DFT results

Compound, Symmetry, Method, Result
KLiMnO2, C2/m, r2SCAN+U, average partial charge on potassium by Bader partitioning 0.80 e; average partial charge on lithium by Bader partitioning 0.88 e; average partial charge on manganese by Bader partitioning 1.32 e; average partial charge on oxygen by Bader partitioning -1.50 e
Ca3Al2Ge4, C2/m, r2SCAN meta-GGA, average partial charge on calcium by Bader partitioning 1.38 e; average partial charge on aluminum by Bader partitioning 1.59 e; average partial charge on germanium by Bader partitioning -1.83 e